{"formula": "Mg6AuGa", "sg": "I4/mmm", "xc": "OFR2", "remark": "doubtful: it includes the strain energy of another functional's geometry", "formation energy [eV/atom]": -0.16}
{"formula": "MgY2HfO6", "sg": "P21/c", "case": "P substituting for O (site 3 of 3), 1 in 24", "xc": "HSE06 hybrid DFT", "cell length a [Å]": 5.406, "length of lattice vector b [Å]": 5.607, "unit-cell parameter c [Å]": 9.853, "average distance from the dopant site to its 4 nearest neighbors [Å]": 2.554, "relative change in mean atomic volume [%]": 5.296}
{"formula": "Mg4La2PtAg", "sg": "Amm2", "xc": "vdW-DF2", "remark": "doubtful: it includes the strain energy of another functional's geometry", "formation energy [eV/atom]": -0.51}
{"formula": "defect wurtzite HC2N3", "case": "neutral Li_i, cell size N_atoms = 72", "xc": "r2SCAN meta-GGA", "calculated largest Eg near the Fermi energy [eV]": 4.762, "calculated HOMO-LUMO energy gap ΔEHL [eV]": 0.000}
{"formula": "Fr2Zn2Te3", "sg": "C2/m", "case": "(010) surface, 6.7 Å film", "xc": "DFT (PBEsol)", "remark": "doubtful: the cell's symmetry or starting geometry may have kept it from a lower structure", "ionisation energy [eV]": 3.99}
{"formula": "In3Ga3As4Sb2", "sg": "Pmm2", "case": "Si substituting for Sb (next to 4 In), 1 in 4", "xc": "DFT (PBEsol)", "substitution energy [eV]": 0.71}
{"formula": "Ta4N5", "case": "(100)-cut slab, ~14 Å thick", "xc": "HSE06 hybrid DFT", "WF [eV]": 2.91}
{"formula": "TaSnSSe3", "sg": "Pm", "xc": "rVV10", "remark": "without LO-TO splitting", "highest optical phonon frequency at Γ [cm^-1]": 296}